Q: What does GLLB-SC give for ZnCd2MgTe4 (Cm, no. 8) (+1% [001] uniaxial strain)?
A: The theoretical band gap is 1.85 eV.

Q: What does DFT-PBE give for HfTaC2 (P-3m1, no. 164)?
A: The volume is 12.5 Å³/atom.

Task: estimate the MACE-MPA-0 (machine-learned potential) result for GeSi2N4 (Pm) (+1.5% biaxial strain in the (001) plane).
Answer: volume 11.5 Å³/atom

Task: estimate the r2SCANh result for half-Heusler PtTiGe (F-43m, no. 216) (+0.8% [001] uniaxial strain).
Answer: theoretical smallest direct gap 2.488 eV

Q: What does DFT-PBE give for a two-dimensional crystal of MoVS4 (at the lattice parameters of WMoS4)?
A: The density of states within about 0.2 eV of the Fermi level is 0.372 states/eV per atom, the spin polarisation near the Fermi level is 18.03 % and the largest spin moment on one atom is 0.584 μB.

Q: What does rVV10 give for B2NP (C2/m, no. 12)?
A: The hole mass (harmonic mean over directions) is 0.604 m_e, the shear modulus (Hill average) is 57.92 GPa, the Young's modulus (Hill average) is 142.9 GPa and the Poisson's ratio (Hill average) is 0.234.

Q: What does DFT-PBEsol give for a sheet of ReTeSe?
A: The mean distance to the nearest neighbour is 2.592 Å, the height between the outermost atoms is 3.979 Å, the lattice constant a is 3.215 Å, the lattice constant b is 5.552 Å and the mean distance from the Re site to its 6 nearest neighbours is 2.626 Å.

Task: estimate the DFT-PBEsol result for Ti8CN7 (Cmmm, no. 65).
Answer: density of states within about 0.4 eV of the Fermi level 0.387 states/eV per atom